DFT results

When CH3OH* → CH2OH* + H* on Ru(0001) precovered with 5.9 Cl/nm² (surface cell area 1.02 nm²) is calculated with rev-vdW-DF2 (remark: this method missed its lab check on clean surfaces' barriers), the activation barrier from the adsorbed reactant is 0.89 eV, the reverse activation barrier from the separately adsorbed products is 0.66 eV and the energy of the transition state less that on the clean surface, both relative to the gas is 0.09 eV.